First-principles data

Compound & Symmetry & Functional & Incompressibility [GPa] \\
\hline
Tl6AsPO8 & P3 & MACE-MPA-0 (machine-learned potential) & 8 \\
MgCdS2 & Cm & GGA-PBEsol & 60 \\